| Compound | Symmetry | Case | Theory | Remark | Result |
|---|---|---|---|---|---|
| surface step NH₃* + F* ⟶ NH₂* + HF* on Mo₅Si₃(110) terminated by Si | - | - | harmonic transition-state theory on RPBE//rev-vdW-DF2 | - | log₁₀(k_−1/s⁻¹), reverse step, per site with θ = 1 for each reacting adsorbate, T = 300 °C 5.5 |
| V_Ga near the interface of pseudomorphic Al₀.₅Ga₀.₅N on GaN(0001) | - | 1.6 Å deep on the Al₀.₅Ga₀.₅N side of interface 1 with Ga-polar (0001) GaN, 4 N neighbours | HSE06 | one site in one model; a metastable level; a broken-symmetry spin state; this method missed its lab check | E(+1/0) − E_V, with E_V of GaN 0.63 eV; distance below the GaN CBM of the Fermi level at which charge states +1 and 0 have equal formation energy 2.58 eV; E(+1/0) − E_V, with E_V of Al₀.₅Ga₀.₅N 0.95 eV; distance below the Al₀.₅Ga₀.₅N CBM of the Fermi level at which charge states +1 and 0 have equal formation energy 3.19 eV |
| Si | Fd-3m | interstitial La at the perfect screw dislocation, Burgers vector 1/2⟨110⟩, line along ⟨110⟩, core structure: glide set, reconstructed with a double period, one defect per 15.4 Å of line | r2SCAN | not checked against measurements | (+1/0) transition level above the bulk valence band maximum for the defect at the dislocation core 0.42 eV; +1/0 charge-state transition energy in the bulk crystal, away from the dislocation, referenced to the bulk valence band edge 0.43 eV; 0/-1 charge-state transition energy in the bulk crystal, away from the dislocation, referenced to the bulk valence band edge 0.70 eV |
| Nb(N(CH₃)₂)5(g) + OH(g) → Nb(CH₃NCH₂)(N(CH₃)₂)4(g) + H₂O(g) | - | - | PW6B95-D3(BJ)//ωB97X-D3(BJ) | the same calculation in ωB97M-V missed its lab check on transition metals' reaction enthalpies | H(products) − H(reactants) at 298 K -166.0 kJ mol⁻¹ |
| gas-phase dissociation Cu(acac)(NMe3) → Cu(NMe3) + acac | - | acac: acetylacetonato | B2GP-PLYP-D3(BJ)//ωB97X-D3(BJ) | not checked against measurements | BDE at 0 K 4.27 eV |
| amorphous ternary oxide containing gallium and zinc in a mole ratio of 5 to 1 | - | O atom (bonded to 3 Ga and 1 Zn; to 3 Ga without the defect; 2.77 Å from the defect) at an O vacancy with one H 2.9 Å away (charge -1; as H on metal; the missing O was bonded to 3 Ga; the metals nearest to the vacant site are Ga at 1.5 Å, Ga at 1.6 Å, Ga at 2.1 Å, Ga at 3.1 Å and Ga at 3.5 Å) | HSE06 on r2SCAN geometries | such values missed their lab check; a learned potential made the glass; metals trap two of the electrons | ¹⁷O C_Q 4.74 MHz |
| Si₄O₅N₂ on (001) silicon | - | O atom (bonded to 2 Si at 1.62 to 1.63 Å with an angle of 151°; 2.3 Å from the defect's centre; 0.3 Å into the amorphous Si4O5N2 from the interface) at interstitial H (charge +1; 1.3 Å into the Si from the interface) in a stack | HSE06 ΔSCF | atoms' shifts narrowly missed their lab check; one small model of the interface | defect-induced shift in the O 1s binding energy of the same atom 0.74 eV |
| short-circuited stack of SrO-terminated SrRuO₃(001) bottom electrode, tetragonal P4mm PbTiO₃ (001) film and Pt(001) top electrode | - | thickness 17 cation planes, TiO₂ ending, SrRuO₃ (cubic perovskite) and Pt (fcc) strained to fit the film, abrupt monodomain, downward polarization reached by spontaneous reversal of an initially upward one | r2SCAN+rVV10 | the same calculation in HSE06 missed its lab check; carriers spilled into the film in r2SCAN+rVV10, so barriers and fields reflect a pinned band edge, not the interface | electron injection barrier at the electrode from which the polarization points away 0.74 eV; n-type SBH (polarization into the interface) -0.32 eV; hole barrier Φ_h at the interface with negative bound polarization charge 1.25 eV; E_F − E_V at the interface that the polarisation points towards 2.31 eV |
| wurtzite-structure AlN containing 25 at.% magnesium and 25 at.% tin relative to total cations | - | unstressed, one Al₂₄Mg₁₂Sn₁₂N₄₈ SQS, +P to −P along the lowest unconstrained path located, 48 f.u. switched | r2SCAN | not checked against measurements | activation barrier for ferroelectric switching 78.8 meV per formula unit |
| the reaction SiH3Cl* → SiH3* + Cl* on Si-terminated PtSi(011) (axes b < a < c) precovered with 3.8 CH3 per nm² | - | 1.58 nm² cell | r2SCAN+rVV10//rev-vdW-DF2 | not checked against measurements | ΔE of reaction with adsorbates at infinite separation -1.64 eV |
| β-Si₃N₄ | P6₃/m, No. 176 | Y-on-Si substitution, charge -2, spin 1/2, about Cs symmetry, nucleus: Si with 4 N at 1.72 to 1.73 Å, 7.54 Å from the atom with the most spin | DD-PBE0 on HSE06 geometries | this charge is never the stable one | local spin population from Voronoi analysis 0.003 electrons |
| monoclinic ZrO2 | P21/c | Sr on Zr's site next to Ta on Zr's site, charge 0, spin 1/2, about C1 symmetry, nucleus: O with 1 O at 2.09 Å and 4 Zr at 2.22 to 2.47 Å, 2.09 Å from the atom with the most spin | HSE06 | this charge is never the stable one | integrated p spin density inside the atomic PAW sphere 0.369 electrons |